Simulation summary

unpassivated clean GaAs(110) surface, reaction Ga(CH3)3(g) → Ga(CH3)2* + CH3* (dissociative adsorption; Ga(CH3)2 goes to the As atom and CH3 to the Ga atom) at two bonded surface atoms (bare Ga and bare As), 1.35 nm² slab cell / r2SCAN+rVV10 / length of the newly formed Ga-As bond in the product 2.43 Å / length of the newly formed C-Ga bond in the product 1.97 Å